DFT results

crystal, space group, system, theory, remark, result, measured
In2AlGaS6, "R3, rhombohedral", -, MACE-MPA-0 (machine-learned potential), -, formation energy -0.61 eV/atom, -
B1 AgBr, -, "neutral interstitial copper atom (Cu(i)), 32-atom cell, Ag-rich", LDA, doubtful: it includes the strain energy of another functional's geometry, formation energy 1.48 eV, -
IrCoAl2, -, "thin film exposing the (110) face, about 8 Å thick, with Ni for the outermost Al", PBEsol, -, density of states within about 0.2 eV of the Fermi level 1.239 states/eV per atom; spin polarisation near the Fermi level -62.17 %; largest spin moment on one atom 1.510 μB, -
Pb3CdSn2Te3Se3, "Amm2, orthorhombic", -, r²SCAN, doubtful: it includes the strain energy of another functional's geometry, formation energy -0.47 eV/atom, -
Si4Sn3Ge, "Fmm2, orthorhombic", -, PET-OMat-S (machine-learned potential), -, shear modulus (Hill average) 34.53 GPa; Young's modulus (Hill average) 86.17 GPa; highest zone-centre vibration of the computed cell 412.4 cm⁻¹; energy of mixing from SiGe and SiSn in the Pmma structure 8.561 meV/atom, -
SnO2(100), "P4_2/nmc, tetragonal", 14.4 Å film, PBE, -, mean distance to the nearest neighbour 2.074 Å; distance between the film's outermost nuclei 13.01 Å; shortest distance between two atoms 2.048 Å, -
AuCu3-type LaTl3(111), -, 5.5 Å film, PBEsol, -, work function 3.42 eV, -
CaBaZr2O6, "P4/mmm, tetragonal", -, MACE-MPA-0 (machine-learned potential), -, volume 14.9 Å³/atom, -
AlN(11-20), -, 9.4 Å film, PBE, -, electron affinity 2.87 eV, AlN (P63mc): electron affinity = 1.9 eV
Fe2GeSi, "Pmn2_1, orthorhombic", -, PBEsol, -, volume 12.4 Å³/atom, -
NaLiS2, "P3m1, trigonal", -, PBE+D3(BJ), -, computed band gap 1.16 eV, -
Ba3NBi(10-10), "P6_3/mmc, hexagonal", 13.5 Å film, PBE, -, surface energy 0.37 J/m2, -
RuCuAl4, R-3m, -, r²SCAN, -, density of states within about 0.4 eV of the Fermi level 0.363 states/eV per atom, -
ZnCl2, "R-3m, rhombohedral", "two-dimensional structure, 1 layer", r²SCAN+rVV10, -, electron affinity 2.90 eV, -
MoPb2, "P3_112, trigonal", "substitutional indium on the lead site (In(Pb)), 1 in 18", PBE, doubtful: it includes the strain energy of another functional's geometry, substitution energy -0.71 eV, -
orthorhombic PtSi(100), "Pnma, orthorhombic", 5.6 Å film, optB88-vdW, -, density of states within about 0.2 eV of the Fermi level 0.570 states/eV per atom, -
Mg5Se2Te3(100), "C2/m, monoclinic", 18.3 Å film, PBE0@PBE, -, electron affinity 3.45 eV, -
PtPdSi, I-4m2, "neutral Si-on-Pt antisite, under +3% of biaxial strain in the (001) plane, 24-atom cell", PBE, -, density of states within about 0.4 eV of the Fermi level 0.428 states/eV per atom, -
rutile IrO2, -, "neutral missing iridium atom (V(Ir)), 24-atom cell, Ir-rich", PBEsol, -, formation energy 3.01 eV, -
W3SiGe5, Fmm2, -, MACE-MPA-0 (machine-learned potential), -, formation energy -0.01 eV/atom, -
Ga2TeSe, P3m1, "neutral Ga-on-Te antisite (site 1 of 2), 32-atom cell", revPBE+D3(BJ), "doubtful: the moment doesn't fit the electron count, so bands are partly filled on this k-mesh", net spin moment of the cell 0.556 μB; largest spin moment on one atom 0.184 μB, -
Fe3Ge2(11-20), "P-6m2, hexagonal", 3.9 Å film, r²SCAN, doubtful: it includes the strain energy of another functional's geometry, surface energy 1.35 J/m2, -
BC2N, "P222_1, orthorhombic", -, PBE, -, lattice constant a 3.600 Å; lattice constant b 3.649 Å; lattice constant c 3.606 Å, -
MgSiO3, C2/m, "N substituting for O (site 2 of 3), 1 in 18", LDA, -, net spin moment of the cell 1 μB; largest spin moment on one atom 0.504 μB, -
B3 BeTe(110), -, 9.9 Å film, PBE, -, electron affinity 3.72 eV, -
PtNi2CuAl6, P3m1, "Si substituting for Al (next to 6 Ni), 1 in 18", r²SCAN, -, lattice constant a 4.085 Å; lattice constant c 9.938 Å; mean distance from the doped site to its 6 nearest neighbours 2.400 Å; change in volume per atom -0.696 %, -
WSiC2, "R3m, rhombohedral", "substitutional nitrogen on the carbon site (N(C)) (4-fold site), 1 in 14", PBE, -, substitution energy -1.48 eV, -
La2Sn, "P6_3/mmc, hexagonal", -, PET-MAD-S 1.6 (machine-learned potential), -, volume 31.5 Å³/atom, -
SiO2, I41/amd, "(100) surface, 7.0 Å film", HSE06@PBE, -, ionization potential 8.51 eV, SiO2 (amorphous): ionisation energy = 9.4 eV
BaFe2Al9, "P6/mmm, hexagonal", -, PBEsol, doubtful, density of states within about 0.4 eV of the Fermi level 0.525 states/eV per atom, -
HgZnSe2(10-10), "P6_3mc, hexagonal", 10.8 Å film, PBEsol, -, mean distance to the nearest neighbour 2.466 Å; distance between the film's outermost nuclei 9.700 Å; shortest distance between two atoms 2.380 Å, -
FeB-type TiSi, "Pnma, orthorhombic", "substitutional tantalum on the titanium site (Ta(Ti)), 25% Ta", PBEsol, -, density of states within about 0.4 eV of the Fermi level 0.452 states/eV per atom, -